We ran r2SCAN+rVV10 on Mg2SbI [R-3m] and found that its density is 4.14 g/cm³, its energy above competing phases is 40 meV/atom and its cohesive energy is 2.70 eV/atom.
When LaAuGa [I41md] is calculated with r2SCAN, the density is 9.13 g/cm³, the cohesive energy is 4.24 eV/atom and the states at Fermi level is 0.872 per eV per atom.
We ran r2SCAN+rVV10 on ZrIBr [P-3m1, No. 164] and found that its density is 5.93 g/cm³, its energy above competing phases is 39 meV/atom and its cohesive energy is 4.21 eV/atom.
We ran r2SCAN on LiNiSb (lithium nickel antimonide) [R-3m, No. 166] and found that its density is 5.61 g/cm³, its cohesive energy is 3.19 eV/atom and its states at Fermi level is 0.432 per eV per atom.
When Ag3TeI [Pc, No. 7] is calculated with r2SCAN+rVV10, the density is 7.36 g/cm³, the energy above competing phases is 43 meV/atom and the cohesive energy is 2.81 eV/atom.
When intermetallic ZrTiNi3Pt3 [P6_3/mmc, No. 194] is calculated with r2SCAN, the density is 13.22 g/cm³, the energy above competing phases is 84 meV/atom, the cohesive energy is 5.88 eV/atom and the states at Fermi level is 0.21 per eV per atom.
When Na4Ba5W7O28 (sodium barium tungsten oxide) [P-4, No. 81] is calculated with r2SCAN, the density is 5.80 g/cm³, the energy above competing phases is 27 meV/atom and the cohesive energy is 6.08 eV/atom.
When intermetallic NaLi2Au4 [I4/mmm, No. 139] is calculated with r2SCAN, the density is 10.91 g/cm³, the cohesive energy is 2.94 eV/atom and the states at Fermi level is 0.244 per eV per atom.
We ran r2SCAN+rVV10 on RaBaSb [I4/mmm] and found that its density is 5.97 g/cm³, its energy above competing phases is 75 meV/atom, its cohesive energy is 3.22 eV/atom and its states at Fermi level is 0.50 per eV per atom.
When Rb3(CN)2Br [P-3m1, No. 164] is calculated with r2SCAN, the density is 2.64 g/cm³, the energy above competing phases is 86 meV/atom and the cohesive energy is 4.31 eV/atom.
When Hf2AuC [P63/mmc] is calculated with r2SCAN, the density is 14.35 g/cm³, the cohesive energy is 6.72 eV/atom and the states at Fermi level is 0.744 per eV per atom.
We ran r2SCAN on V2MoO8 (vanadium molybdenum oxide) [Pmn2_1, No. 31] and found that its density is 3.74 g/cm³, its energy above competing phases is 50 meV/atom and its cohesive energy is 5.70 eV/atom.
We ran r2SCAN+rVV10 on PbI2 (lead iodide) [C2/m, No. 12] and found that its density is 6.31 g/cm³, its energy above competing phases is 10 meV/atom and its cohesive energy is 2.73 eV/atom. Experiment gives PbI2 (2H, P-3m1) a density of 6.16 g/cm³. Experiment gives PbI2 (P-3m1) a cohesive energy of 1.97 eV per atom.
When rock-salt PrP is calculated with r2SCAN+rVV10, the density is 5.43 g/cm³, the energy above competing phases is -239 meV/atom and the states at Fermi level is 0.08 per eV per atom. Experiment gives PrP (Fm-3m) a density of 5.72 g/cm³.
When BaSrSbO4 [P1] is calculated with r2SCAN+rVV10, the density is 5.90 g/cm³, the energy above competing phases is 118 meV/atom and the cohesive energy is 5.09 eV/atom.
When PoO2 [Fm-3m, No. 225] is calculated with r2SCAN, the density is 9.87 g/cm³ and the cohesive energy is 3.63 eV/atom. In the lab, it shows a density of 8.9 g/cm³ (cubic, 298 K).